Simulation summary

According to PBE, Sc$_2$Zr$_3$Te$_{10}$ (C2/m) has a density of 5.76 g/cm³, an energy above competing phases of 35 meV/atom, a cohesive energy of 4.32 eV/atom and a states at Fermi level of 0.31 per eV per atom. At the r2SCAN+rVV10 level, LuNi$_4$Cd (F$\bar{4}$3m) shows a density of 10.69 g/cm³, an energy above competing phases of -62 meV/atom, a cohesive energy of 4.61 eV/atom and a states at Fermi level of 0.66 per eV per atom. At the r²SCAN level, Pt2InSn2 (P63mc) shows a density of 11.53 g/cm³, an energy above competing phases of 25 meV/atom, a cohesive energy of 4.61 eV/atom and a states at Fermi level of 0.29 per eV per atom. At the r²SCAN level, PaNiGa$_5$ (P4/mmm) shows a density of 8.70 g/cm³, an energy above competing phases of -44 meV/atom, a cohesive energy of 4.03 eV/atom and a states at Fermi level of 0.40 per eV per atom. At the r2SCAN+rVV10 level, Li$_2$HfBr$_6$ (R$\bar{3}$) shows a density of 4.69 g/cm³, an energy above competing phases of -31 meV/atom and a cohesive energy of 3.76 eV/atom. At the r²SCAN level, Sr$_3$ErCrO$_6$ (R$\bar{3}$c) shows a density of 6.24 g/cm³ and an energy above competing phases of -34 meV/atom. According to r²SCAN, CaAcNi$_4$ (P6/mmm) has a density of 7.26 g/cm³, an energy above competing phases of 49 meV/atom, a cohesive energy of 4.15 eV/atom and a states at Fermi level of 0.53 per eV per atom. At the r2SCAN+rVV10 level, PtAu$_2$In$_2$ (P$\bar{3}$m1) shows a density of 13.17 g/cm³, a cohesive energy of 3.98 eV/atom and a states at Fermi level of 0.311 per eV per atom.